Q: What does PET-OMat-S (machine-learned potential) give for GeC5 (No. 156) ((0001) plane strained biaxially by +2.4%)?
A: The mean atomic volume is 8.0 Å^3/atom.